crystal; space group; theory; ⟨V_Bader⟩(Na) [Å^3]; ⟨V_Bader⟩(Pa) [Å^3]; ⟨V_Bader⟩(Ti) [Å^3]; ⟨V_Bader⟩(S) [Å^3]
Na2PaTiS4; P2/m; DFT-r2SCAN; 9.1; 19.7; 11.4; 29.6